Computed values

Formula & Space group & Case & Method & Remark & Result \\
\hline
AuBr2I3Rb2 & #2 & - & r²SCAN & - & crystal density 4.556 g cm⁻³; mean nearest-neighbour distance 2.927 Å; lattice parameter a 6.947 Å; lattice constant b 7.379 Å; unit-cell edge length c 7.785 Å; ⟨dNN⟩ (Rb site, 8-fold coordination) 3.728 Å \\
Ni2Sb2Sr & #139 & - & BEEF-vdW & - & formation energy per atom -0.51 eV atom⁻¹ \\
AlAs2Bi5In6 & #8 & - & SevenNet-0 (machine-learned potential) & - & formation energy per atom -0.05 eV atom⁻¹ \\
F6MoSr & #12 & - & GGA-PBEsol & - & lattice parameter a 6.769 Å; lattice constant b 6.566 Å; unit-cell edge length c 5.467 Å; crystal density 4.310 g cm⁻³; mean nearest-neighbour distance 2.019 Å; cell angle beta (conventional cell) 109.3 ° \\
Fe2NiPb & #123 & - & r²SCAN & - & average volume per atom 14.5 A^3/atom \\
C22H12N2O2S & #2 & pressurized to 1 GPa & rVV10 & doubtful & electron effective mass 4.60 m_0 \\
Ti2CuAl & P21/m & - & PET-MAD-S 1.6 (machine-learned potential) & - & lowest ω_opt(Γ) (< 0 if imaginary) 120.2 1/cm \\
AlC2Mo3 & #194 & - & PET-OMat-S (machine-learned potential) & - & formation energy per atom -0.11 eV atom⁻¹ \\
Mg3ZnIn2P2N8 & P1 & on the lattice of Mg3ZnGa2P2N8 & GGA-PBEsol & - & electron effective mass 0.32 m_0 \\
In2N4ScY & #160 & (0001) biaxial strain, ε∥ = +3%, ε⊥ = 0 & r²SCAN & doubtful: two programs disagree under PBEsol & strain energy Es 30.30 meV atom⁻¹ \\
Ti2WAl3 & Cmmm & - & r²SCAN & - & average volume per atom 15.6 A^3/atom \\
CuNiO2 & #12 & - & GGA-PBEsol & - & density of states within about 0.4 eV of the Fermi energy 0.530 states/eV per atom; maximum spin magnetic moment on a single atom 0.665 Bohr magnetons \\